Computed values

Within GGA-PBEsol, YGeS (P4/nmm) (remark: without LO-TO splitting) is found to have a highest zone-center phonon frequency of 291 cm⁻¹.

Within r2SCAN+rVV10, Cr$_4$AgZnTe$_4$Se$_4$ (Imm2) is found to have a density of states within about 0.4 eV of the Fermi level of 0.254 states/eV per atom, a spin polarisation near the Fermi level of 35.00 % and a largest spin moment on one atom of 3.141 μB.

Within rVV10, the neutral Se vacancy (site 1 of 3) in HfZrSe$_3$Te (P$\bar{3}$m1) (36-atom supercell, elemental reference states) is found to have a formation energy of 3.54 eV.

Within r²SCAN, MnPtCu$_2$ (I$\bar{4}$m2) is found to have a density of states within about 0.4 eV of the Fermi level of 0.268 states/eV per atom and a largest spin moment on one atom of 4.023 μB.

Within DFT-LDA, ZnGeSe (P3m1) is found to have a volume of 18.6 Å³ per atom.

Within rVV10, a two-dimensional crystal of ZrW$_2$O$_8$ (P$\bar{3}$m1) (2-layer-thick film) is found to have an electron affinity of 5.55 eV.

Within r²SCAN, a neutral Ni antisite on the Mo site in MoNiB$_2$ (Pnma) (32-atom supercell) is found to have a density of states within about 0.4 eV of the Fermi level of 0.344 states/eV per atom.

Experimentally, bulk PdCu3 (Fm-3m) has a band gap of 0 eV (a metal, no gap). Within HSE, PdCu$_3$(100) (I4/mmm) (9.2 Å thick layer) is found to have a theoretical band gap of 0.00 eV.

SrLaAsS(11$\bar{2}$0) (R3m) (6.5 Å thick layer) was studied in GGA-PBEsol, where its electron affinity equals 3.10 eV.

Within GGA-PBEsol, YPd3Au4 (Immm) is found to have a formation energy of -0.47 eV per atom.

The (10-10) surface of Y3AsS2 (P-3m1) (13.6 Å film) was studied in DFT-LDA (remark: doubtful: it includes the strain energy of another functional's geometry), where its surface energy equals 1.44 J/m².

TiMoAlC(11$\bar{2}$0) (P6$_3$mc) (6.0 Å thick layer) was studied in HSE, where its theoretical band gap equals 0.00 eV.

Within r²SCAN, Ca$_4$Ga$_2$Al(10$\bar{1}$1) (R$\bar{3}$m) (4.4 Å thick layer) is found to have a surface energy of 0.74 J/m².

In substituting for Au in Hf4IrAu (P4/mmm) (11.1% In) was studied in GGA-PBEsol, where its density of states within about 0.4 eV of the Fermi level equals 0.585 states/eV per atom.

Within r2SCAN-L, Co2PtNi4 (Imm2) is found to have a density of states within about 0.2 eV of the Fermi level of 1.074 states/eV per atom, a spin polarisation near the Fermi level of -71.14 % and a largest spin moment on one atom of 1.806 μB.

Experimentally, bulk AgCd2GaSe4 (phase not stated) has a band gap of 1.7 eV (293 K, approximate value). AgCd$_2$GaSe$_4$(100) (I$\bar{4}$2m) (6.0 Å thick layer) was studied in HSE, where its theoretical band gap equals 2.07 eV.